AlCl₂ on Ir(111) with 4.8 preadsorbed AlCl per nm² (periodic surface cell of 1.03 square nanometres) was studied in rev-vdW-DF2, where its d(Al_ads–Ir_surf), shortest equals 2.49 Å and its longest Al–Cl bond in the adsorbed species equals 2.18 Å.